| crystal | space group | case | functional | result |
|---|---|---|---|---|
| Ti₂S₂SeTe | P3m1 | - | optB88-vdW | D(E) averaged from about 0.2 eV below to about 0.2 eV above E_F 0.332 states/eV per atom |
| RuNi₂AgAl₄ | P4/mmm | - | rev-vdW-DF2 | D(E) averaged from about 0.2 eV below to about 0.2 eV above E_F 0.484 states/eV per atom |
| W₂O₃ | P6₃/mmc | - | HSE06+D3(BJ) | D(E) averaged from about 0.2 eV below to about 0.2 eV above E_F 0.406 states/eV per atom |
| TiNiSi4 | P4/mmm | +0.8% biaxial strain in the (100) plane | r²SCAN | D(E) averaged from about 0.2 eV below to about 0.2 eV above E_F 0.353 states/eV per atom; orientationally averaged unscreened plasma frequency 3.989 eV; directionally averaged resistivity–mean free path product 16.30 10⁻¹⁶ Ω m²; elastic strain energy 1.774 meV atom⁻¹; mean biaxial stress (tension positive) 2.421 GPa |